Simulation summary

## Pd6MnNiS8 (P2/m)
DFT-PBEsol results
density of states N(E) averaged over approximately E<sub>F</sub> ± 0.4 eV: 0.296 states/eV per atom
spin polarization near the Fermi level: -33.10 %
highest spin magnetic moment among all atomic sites: 3.525 μB

## Au2 Cd1 Ge1 S3 Se1 (Cm, #8)
DFT-r2SCAN results
effective mass of electrons: 0.37 m_e